PBEsol predicts that tetragonal AlPO₄ (I-4, no. 82) has a bulk modulus of 20 GPa. In the lab, AlPO4 (berlinite, P3121) shows a bulk modulus of 36 GPa (single crystal, isothermal, K' assumed 4, diamond anvil cell XRD).